TaI5* ⟶ TaI4* + I* on a 5.7 nm⁻² I-precovered, Al-terminated Al3Ta(110) surface, 1.4 nm² cell by optB88-vdW//rev-vdW-DF2 (remark: the same calculation in rev-vdW-DF2 missed its lab check on clean surfaces' barriers; the layer rearranges into a higher form than its reference, and a lower one may exist; no saddle was found on the path; it binds differently on the clean surface) -> change in peak energy of the proposed reaction pathway from the clean surface, both referenced to the gas phase 2.19 eV
H2* → 2 H* on Cl-precovered Ir(111) (7.8 Cl/nm²), 1.03 nm² cell by optB88-vdW//rev-vdW-DF2 (remark: the same calculation in rev-vdW-DF2 missed its lab check on clean surfaces' barriers; the search may have missed a lower arrangement of the layer; no saddle was found on the path; it binds differently on the clean surface; the clean surface's value is doubtful) -> change in peak energy of the proposed reaction pathway from the clean surface, both referenced to the gas phase 0.02 eV
splitting of surface-bound AlH(CH3)2 into surface-bound Al(CH3)2 and H on the Al/Ir-terminated (110) face of IrAl already carrying 3.9 adsorbed aluminum atoms per square nanometer, 1.02 nm² cell by rev-vdW-DF2 (remark: this method missed its lab check on clean surfaces' barriers; the clean surface was searched harder than the layer; no saddle was found on the path; the clean surface's value is doubtful) -> change in peak energy of the proposed reaction pathway from the clean surface, both referenced to the gas phase 1.08 eV
splitting of Zn(C2H5)2* into Zn(C2H5)* and C2H5* on the (0001) face of ruthenium with preadsorbed chlorine at 5.9 × 10¹⁴ cm⁻², 1.02 nm² cell by rev-vdW-DF2 (remark: this method missed its lab check on clean surfaces' barriers; no saddle was found on the path; the clean surface's value is doubtful) -> change in peak energy of the proposed reaction pathway from the clean surface, both referenced to the gas phase 0.19 eV